DFT results

1. W5Si3 [P4/nmm]: LDA heat of formation -0.25 eV atom⁻¹ [expt.: W5Si3 (I4/mcm): formation enthalpy = -32.16 kcal/mol (298 K)]
2. orthorhombic CrTi2O6 [Cmmm, orthorhombic], double counting: fixed, kelvin: 600: r2SCAN+DMFT at 600 K with a fixed double counting, paramagnetic charge gap of the paramagnetic DMFT solution 0.0 eV, largest long-lived local moment along one axis in paramagnetic DMFT 2.03 Bohr magnetons, largest unscreened (instantaneous) local moment along one axis within DMFT 2.43 Bohr magnetons
3. PbSnTe3 [Pnma]: r2SCAN+rVV10 weighted surface energy of the Wulff shape 0.32 J m⁻², largest {hkl} Wulff area fraction 46 %, Wulff shape flatness 1.1, elongation of the equilibrium morphology 1.41, Wulff shape sphericity Ψ 0.91, formation energy of a 5 nm nanoparticle -0.180 eV atom⁻¹
4. trigonal Pb2Bi2Te5 [P-3m1, trigonal]: r2SCAN+rVV10 heat of formation -0.30 eV atom⁻¹ [expt.: formation enthalpy = -225 kJ/mol, or -0.259 eV/atom]
5. trigonal Sc2ZrGa [P-3m1, trigonal]: r2SCAN incompressibility 80 GPa
6. CaCu5-type ThFe5, (11-21)-oriented surface: r2SCAN surface energy 1.95 J m⁻²
7. hexagonal La6PdGa2 [P-62m, hexagonal]: r2SCAN incompressibility 49 GPa
8. Fe2Pt [I4/mmm]: r2SCAN total magnetic moment per atom 2.14 Bohr magnetons per atom